Computed values

| crystal | system | theory | remark | result |
|---|---|---|---|---|
| bare W(110) | reaction Hf(MeCp)2Me2 → C14H19Hf* + H* (by C-H scission; Hf(MeCp)2Me2 = dimethylbis(methylcyclopentadienyl)hafnium) at a full inhibitor layer of aniline (bound by aniline → C6H6N* + ½ H2; 2.7 per nm²), less one molecule per cell,, 1.48 nm² cell | rev-vdW-DF2//r2SCAN+rVV10 | not checked against measurements | transition-state energy (relative to the separated reactants) -0.41 eV; activation barrier (from the adsorbed state) 0.60 eV; shift of the transition-state energy by the inhibitor (inhibited less uninhibited surface, each at its best site) 1.65 eV; reaction energy (from the separated reactants to the adsorbed products) -1.40 eV |
| clean TiN(100) | reaction [C2H5S]* + Mo(CO)6 → [C2H5S]Mo(CO)5* + CO at a full inhibitor layer of diethyl sulfide (bound by Et2S → C2H5S* + C2H5*; 2.2 per nm²), less one molecule per cell,, in-plane cell area 1.78 nm² | optB88-vdW//r2SCAN+rVV10 | not checked against measurements; an unconfirmed saddle | transition-state energy (relative to the separated reactants) -0.02 eV; activation barrier (from the adsorbed state) 1.03 eV |
| a-HfO2 slab with 6.7 surface OH per nm² | reaction [C6H5FN]* + HfCl4 → Cl* + [C6H5FN]HfCl3 at a full inhibitor layer of FC6H4NH2 (bound by FC6H4NH2 + OH* → C6H5NF* + H2O; 3.3 per nm²), less one molecule per cell,, in-plane cell area 1.19 nm² | r2SCAN+rVV10 | not checked against measurements; from a constrained structure, not a true saddle; one patch of a glass that a learned potential made | transition-state energy (relative to the separated reactants) -1.22 eV; activation barrier (from the adsorbed state) 1.55 eV |
| Ru(0001) (clean surface) | reaction NiCp2 → C10H9Ni* + H* (by C-H scission; NiCp2 = bis(cyclopentadienyl)nickel) at a full inhibitor layer of aniline (bound by aniline → C6H6N* + ½ H2; 1.9 per nm²), less one molecule per cell,, in-plane cell area 1.57 nm² | r2SCAN+rVV10 | not checked against measurements; a higher saddle may lie on the way | transition-state energy (relative to the separated reactants) -2.93 eV; activation barrier (from the adsorbed state) 0.36 eV; shift of the transition-state energy by the inhibitor (inhibited less uninhibited surface, each at its best site) 0.81 eV |
| Cu(111) (clean surface) | reaction HfCp(NMe2)3 → Hf(C5H5)(NMe2)2* + NMe2* (HfCp(NMe2)3 = (cyclopentadienyl)tris(dimethylamido)hafnium) at a full inhibitor layer of butanoic acid (bound by nPrCOOH → C4H7O2* + ½ H2; 6.1 per nm²), less one molecule per cell,, in-plane cell area 1.48 nm² | r2SCAN+rVV10 | not checked against measurements; a higher saddle may lie on the way; a surface atom is drawn up, over an unknown barrier; an unconfirmed saddle | transition-state energy (relative to the separated reactants) 2.84 eV; activation barrier (from the adsorbed state) 3.45 eV; shift of the transition-state energy by the inhibitor (inhibited less uninhibited surface, each at its best site) 3.61 eV |
| dried amorphous SiO2, with strained, exposed Si and 1.4 free OH per nm² | reaction O-H* + Hf(NMe2)4 → O-Hf(NMe2)3* + HNMe2 (Hf(NMe2)4 = tetrakis(dimethylamido)hafnium) at a full inhibitor layer of aniline (bound by aniline → C6H6N* + H*; 1.4 per nm²), 1.45 nm² cell | HSE06-D3(BJ)//r2SCAN+rVV10 | not checked against measurements; from a constrained structure, not a true saddle; one patch of a glass that a learned potential made; the slab has a lower form | transition-state energy (relative to the separated reactants) -1.16 eV; activation barrier (from the adsorbed state) 0.68 eV |